{"compound": "monoclinic calcium silver chloride CaAgCl3", "space_group": "C2/m, monoclinic", "method": "r2SCAN+rVV10", "energy separation between the two highest valence bands [eV]": 0.15}
{"compound": "monoclinic gold antimonide Au7Sb", "space_group": "C2/m, monoclinic", "method": "r2SCAN", "L* (CIELAB colour)": 86, "CIE 1976 a* coordinate": 1, "CIELAB yellow-blue coordinate b*": 7, "colour coordinate C* (CIELAB)": 7}
{"compound": "orthorhombic CaPd6Bi6 intermetallic", "space_group": "Immm, orthorhombic", "method": "r2SCAN", "unscreened plasma energy of the conduction electrons [eV]": 4.06, "lowest principal unscreened plasma frequency [eV]": 3.71, "energy of the lowest plasmon mode [eV]": 13.98, "plasmonic quality factor −ε_1/ε_2 at 633 nm": 0.36, "solar absorptance α_s (opaque) [%]": 36, "fraction of daylight transmitted by a 10-nm-thick film [%]": 22}
{"compound": "LaRh2Ir", "space_group": "R-3m", "method": "r2SCAN", "L* (CIELAB colour)": 83, "CIE 1976 a* coordinate": 1, "CIELAB yellow-blue coordinate b*": 3, "colour coordinate C* (CIELAB)": 3}
{"compound": "triclinic lithium manganese iron oxide Li8Mn2Fe2O11", "space_group": "P1, triclinic", "method": "r2SCAN+U", "conduction-band effective mass [mₑ]": 17.00}
{"compound": "rhombohedral BaPd2PtGa4 intermetallic", "space_group": "R-3m, rhombohedral", "method": "r2SCAN", "absorptive part of the interband relative permittivity at 3 eV": 7.9, "absorptive part of the interband relative permittivity at 5 eV": 6.3}
{"compound": "monoclinic Ta2Fe3Pt4 intermetallic", "space_group": "C2/m, monoclinic", "method": "r2SCAN", "incompressibility [GPa]": 230}
{"compound": "tetragonal calcium nickel zinc silicide CaNiZnSi2", "space_group": "I-4m2, tetragonal", "method": "r2SCAN", "per-atom electron population of the occupied Ni(3d) states": 9.0, "Ni 3d-band center vs. E_F (occupied states) [eV]": -1.88, "per-atom electron population of the occupied Zn(3d) states": 9.9, "Zn 3d-band center vs. E_F (occupied states) [eV]": -7.84, "per-atom electron population of the occupied Si(3p) states": 3.6, "Si 3p-band center vs. E_F (occupied states) [eV]": -3.27}
{"compound": "HfNiBC", "space_group": "P4/nmm", "method": "r2SCAN", "magnitude of the Ni quadrupole coupling constant [MHz]": 11.1, "highest nuclear quadrupole resonance frequency of nickel [MHz]": 5.57, "B-site V_zz [×10²¹ V/m²]": -1.49, "EFG asymmetry parameter η at the B site": 0.00, "magnitude of the B quadrupole coupling constant [MHz]": 1.46, "highest nuclear quadrupole resonance frequency of boron [MHz]": 0.729}
{"compound": "tetragonal lanthanum chromium rhodium arsenide La2CrRh3As4", "space_group": "P-4m2, tetragonal", "method": "r2SCAN", "mean atomic volume [Å3/atom]": 19}
{"compound": "hexagonal Ag3Bi intermetallic", "space_group": "P63/mmc, hexagonal", "method": "r2SCAN", "Ag-site V_zz [×10²¹ V/m²]": -1.28, "EFG asymmetry parameter η at the Ag site": 0.03, "Bi-site V_zz [×10²¹ V/m²]": -10.2, "EFG asymmetry parameter η at the Bi site": 0.00, "magnitude of the Bi quadrupole coupling constant [MHz]": 104, "highest nuclear quadrupole resonance frequency of bismuth [MHz]": 17.3}
{"compound": "tetragonal CaIn intermetallic", "space_group": "I4/mmm, tetragonal", "method": "r2SCAN", "width of the energy range where the principal components of Re ε differ in sign [eV]": 0.00, "⟨ε_2^inter⟩ (800–2500 nm)": 39}